DFT results

Calculations on ordered InSe0.75S0.25 [R3m, rhombohedral] (carriers: electrons) with HSE06 yield a HSE06 electron effective mass along the lightest direction without SOC of 0.13 m_0, a HSE06 conduction-band effective mass in the heavy-mass direction neglecting spin–orbit interaction of 0.16 m_0, an assured HSE06 electron DOS effective mass without spin-orbit coupling of 0.15 m_0, a Nv*K* (electrons, HSE06 w/o SOC) of 0.90, an assured electron complexity factor (HSE06, no SOC) of 0.90 and a minimum vertical separation between the two lowest conduction bands near the CBM (HSE06 without SOC) of 1.03 eV.